Calculated properties

otherwise H-passivated Si(001)-2×1 surface, reaction GeH2* → Ge* + H2(g) (elimination from an adsorbed fragment; the group's H leaves with one of its own H atoms) bridging neighbouring atoms of two dimers in one row (Si and Si), in-plane supercell area 2.36 nm² | r²SCAN+rVV10 | zero-point correction to the activation barrier: -0.12 eV | zero-point correction to the reaction energy (to the separated products): -0.13 eV